First-principles data

| compound | case | theory | remark | total electron-impact ionization cross section Q_ion(10 eV) [Å²] | total electron-impact ionization cross section Q_ion(12 eV) [Å²] |
|---|---|---|---|---|---|
| gaseous MnI(CO)3 | name: tricarbonyliodomanganese | binary-encounter-Bethe (BEB) theory on Hartree-Fock orbitals with an ωB97M-V threshold | not checked against measurements; its ionization threshold is unsure; a ground state's spin is unsure | 0.228 | 1.48 |